When triclinic K₄MnRu₄(CO₃)₈·8H₂O (P1̄) is calculated with r2SCAN+U+rVV10, the mean Bader effective charge QB of K is 0.89 e, the mean Bader effective charge QB of Mn is 1.61 e, the mean Bader effective charge QB of Ru is 1.40 e, the mean Bader effective charge QB of H is 0.62 e, the mean Bader effective charge QB of C is 2.34 e and the mean Bader effective charge QB of O is -1.23 e.
When tetradymite-type Bi₂Te₂Se (R3̄m) is calculated with r2SCAN+rVV10, the mean Bader effective charge QB of Bi is 0.88 e, the mean Bader effective charge QB of Te is -0.44 e and the mean Bader effective charge QB of Se is -0.88 e.
When monoclinic HfSnF₆ (P2/c) is calculated with r2SCAN+rVV10, the mean Bader effective charge QB of Hf is 2.94 e, the mean Bader effective charge QB of Sn is 1.69 e and the mean Bader effective charge QB of F is -0.77 e.
When orthorhombic Fe₅RhAl₆ (Cmmm) is calculated with DFT-r2SCAN, the mean Bader effective charge QB of Fe is -1.37 e, the mean Bader effective charge QB of Rh is -2.85 e and the mean Bader effective charge QB of Al is 1.62 e.
When tetragonal CaSc₂Mg₃ (P4/mmm) is calculated with DFT-r2SCAN, the mean Bader effective charge QB of Ca is 1.19 e, the mean Bader effective charge QB of Sc is 0.85 e and the mean Bader effective charge QB of Mg is -0.96 e.
When monoclinic Hg₃MoTe₂F₆ (C2/m) is calculated with r2SCAN+U+rVV10, the mean Bader effective charge QB of Hg is 0.45 e, the mean Bader effective charge QB of Mo is 2.61 e, the mean Bader effective charge QB of Te is 0.22 e and the mean Bader effective charge QB of F is -0.74 e.
We ran DFT-r2SCAN on BaAl4O7 (Pmn21) and found that its mean Bader effective charge QB of Ba is 1.69 e, its mean Bader effective charge QB of Al is 2.56 e and its mean Bader effective charge QB of O is -1.70 e.
When orthorhombic Cs₂Ag₂HfTe₄ (C222) is calculated with r2SCAN+rVV10, the mean Bader effective charge QB of Cs is 0.78 e, the mean Bader effective charge QB of Ag is 0.04 e, the mean Bader effective charge QB of Hf is 1.72 e and the mean Bader effective charge QB of Te is -0.84 e.